Computed values

- Cd₃SSe₂ (Cm, no. 8), neutral point defect V_Se (site 4 of 4), 24-atom host supercell: LDA calculated widest gap near the Fermi level 1.108 eV, calculated gap between filled and empty levels 1.108 eV